First-principles data

CCO(a) → CO(a) + C(a) on the ruthenium (10-11) surface
functional: rev-vdW-DF2
C-C distance in the transition state (breaking bond): 1.67 Å
magnitude of the transition state's imaginary frequency (rigid slab): 371 cm-1
net Bader charge on the adsorbate in the transition state: -0.99 e
zero-point correction to the forward barrier: -0.09 eV

reaction C2H4* → 2 CH2* on Si-terminated ZrSi2(021) (axes c < a < b)
functional: rev-vdW-DF2
C-C distance in the transition state (breaking bond): 2.06 Å
magnitude of the transition state's imaginary frequency (rigid slab): 373 cm-1
net Bader charge on the adsorbate in the transition state: -1.57 e
zero-point correction to the forward barrier: -0.07 eV

step with initial state cyclo[CCCCHCHCH]* and final state CCHCHCHCC* on Rh (211)
functional: rev-vdW-DF2
remark: the barrier may be too low, as DFT didn't follow the whole path
C-C distance in the transition state (breaking bond): 1.87 Å
magnitude of the transition state's imaginary frequency (rigid slab): 146 cm-1
net Bader charge on the adsorbate in the transition state: -0.68 e
zero-point correction to the forward barrier: -0.08 eV

CHCHCHCHCHCH* → CHCHCHCH* + C2H2* on Mo(110)
functional: rev-vdW-DF2
C-C distance in the transition state (breaking bond): 1.87 Å
magnitude of the transition state's imaginary frequency (rigid slab): 347 cm-1
net Bader charge on the adsorbate in the transition state: -2.29 e
zero-point correction to the forward barrier: -0.04 eV

CH2CCH* → CH2C* + CH* on Ir(111)
functional: rev-vdW-DF2
C-C distance in the transition state (breaking bond): 2.22 Å
magnitude of the transition state's imaginary frequency (rigid slab): 199 cm-1
net Bader charge on the adsorbate in the transition state: -0.50 e
zero-point correction to the forward barrier: -0.05 eV

surface reaction C2H5_ads → CH3_ads + CH2_ads at the Al/Ni-terminated (110) surface of NiAl
functional: rev-vdW-DF2
C-C distance in the transition state (breaking bond): 2.12 Å
magnitude of the transition state's imaginary frequency (rigid slab): 378 cm-1
net Bader charge on the adsorbate in the transition state: -0.72 e
zero-point correction to the forward barrier: -0.10 eV

CH2C* → CH2* + C* on Al/Rh-terminated RhAl(110)
functional: rev-vdW-DF2
C-C distance in the transition state (breaking bond): 2.26 Å
magnitude of the transition state's imaginary frequency (rigid slab): 263 cm-1
net Bader charge on the adsorbate in the transition state: -1.26 e
zero-point correction to the forward barrier: -0.08 eV

the reaction CHCHCCCHCHCC* → CCCHCHCC* + C2H2* on Al/Ir-terminated IrAl(110)
functional: rev-vdW-DF2
C-C distance in the transition state (breaking bond): 2.12 Å
magnitude of the transition state's imaginary frequency (rigid slab): 360 cm-1
net Bader charge on the adsorbate in the transition state: -2.54 e
zero-point correction to the forward barrier: -0.09 eV

dissociation of adsorbed CH3C(C)C(CH2)CH2 into adsorbed CH2CCH2 and CH3CC on the Al-terminated RuAl(100) surface
functional: rev-vdW-DF2
C-C distance in the transition state (breaking bond): 2.17 Å
magnitude of the transition state's imaginary frequency (rigid slab): 332 cm-1
net Bader charge on the adsorbate in the transition state: -3.23 e
zero-point correction to the forward barrier: -0.12 eV

CHC(O)CHCO* → OCCHCO* + CH* on Co(0001)
functional: rev-vdW-DF2
C-C distance in the transition state (breaking bond): 1.80 Å
magnitude of the transition state's imaginary frequency (rigid slab): 321 cm-1
net Bader charge on the adsorbate in the transition state: -1.53 e
zero-point correction to the forward barrier: -0.04 eV

elementary step CH3NCCH2* → CH3NC* + CH2* on Si-terminated RhSi(011) in the MnP structure (b < a < c setting)
functional: rev-vdW-DF2
C-C distance in the transition state (breaking bond): 2.01 Å
magnitude of the transition state's imaginary frequency (rigid slab): 342 cm-1
net Bader charge on the adsorbate in the transition state: -1.26 e
zero-point correction to the forward barrier: -0.08 eV

the reaction CH2CH* → CH2* + CH* on Ni(111)
functional: rev-vdW-DF2
C-C distance in the transition state (breaking bond): 1.93 Å
magnitude of the transition state's imaginary frequency (rigid slab): 466 cm-1
net Bader charge on the adsorbate in the transition state: -0.64 e
zero-point correction to the forward barrier: -0.09 eV